Computed values

GGA-PBEsol predicts that a neutral missing Si atom in FeB-type LaSi (Si-rich case, periodic cell with 32 atoms) has a formation energy of 2.34 eV.
GGA-PBEsol gives Ga3Al2InN6 (space group P31m) an electron effective mass of 0.20 m_e.
GGA-PBE gives an O atom occupying a F lattice site in KNaGeF6 (space group F-43m) (O doping level: 16.7%) a lattice constant a of 8.345 Å, a mean distance from the doped site to its nearest neighbour of 1.863 Å and a change in volume per atom of 2.042 %.
SCAN predicts that the (11-20) surface of KO3Br (space group R3m) (6.0 Å film) has an electron affinity of 2.05 eV.
SevenNet-l3i5+D3(BJ) (machine-learned potential) gives Mg4Si3GeN8 (space group P1) a bulk modulus of 172 GPa.
PET-OMat-S (machine-learned potential) gives Ni4ZnCdO8 (space group I-4) a shear modulus (Hill average) of 46.83 GPa, a Young's modulus (Hill average) of 125.8 GPa, a highest zone-centre vibration of the computed cell of 664.0 cm⁻¹, an energy of mixing from Ni2ZnO4 and Ni2CdO4 in the I41/a structure of 12.88 meV/atom, a Poisson's ratio (Hill average) of 0.343 and a longitudinal speed of sound in a polycrystal of 5.762 km/s.
GGA-PBE gives TiIrO4 (space group Cmmm) (remark: doubtful: it includes the strain energy of another functional's geometry) a formation energy of -1.86 eV/atom.
r2SCAN+rVV10 gives a S atom occupying a N lattice site (site 2 of 2) in BN (space group P-6m2) (1/18 substitution) a lattice constant a of 2.508 Å, a lattice constant c of 7.311 Å, a mean distance from the doped site to its 3 nearest neighbours of 1.877 Å and a change in volume per atom of 13.79 %.